GW (G0W0@r2SCAN) gives Na4CdS3 (Imm2) a theoretical energy band gap of 3.9 eV. HSE gives Rb2SiF6 (Fm-3m) a theoretical energy band gap of 9.6 eV. r2SCAN+rVV10 predicts that K2PdBr3F3 (Fmm2) has a theoretical energy band gap of 0.5 eV. HSE gives NaLiP2O6 (C2) a theoretical energy band gap of 7.2 eV. an optimally tuned hybrid with spin-orbit coupling gives Hf2SnO6 (Pbcn) a theoretical energy band gap of 6.4 eV. r2SCAN+rVV10 predicts that KIrS2 (R-3m) has a theoretical energy band gap of 1.5 eV. r2SCAN+U+rVV10 gives V2O3F (Cmcm) a theoretical energy band gap of 0.5 eV. HSE gives Y4AsP2 (C2/c) a theoretical energy band gap of 0.0 eV. DD-r2SCANH with spin-orbit coupling gives Li2CuTaSe4 (P-42m) a theoretical energy band gap of 3.5 eV. DD-r2SCANH with spin-orbit coupling gives RbNaCdO2 (Pnma) a theoretical energy band gap of 3.9 eV. HSE gives NaSbSeS (Cc) a theoretical energy band gap of 1.8 eV. GW (G0W0@r2SCAN) gives kalsilite (KAlSiO4) (P63) a theoretical energy band gap of 8.0 eV. r2SCAN0 gives Ga2(BO3)F3 (R32) a theoretical energy band gap of 8.0 eV. r²SCAN predicts that Ti8Ni8In3 (P4/m) has a theoretical energy band gap of 0.0 eV. r2SCAN+rVV10 gives CsRbKTe3 (Amm2) a theoretical energy band gap of 0.7 eV. HSE predicts that LaB3C3 (Pm-3n) has a theoretical energy band gap of 1.3 eV.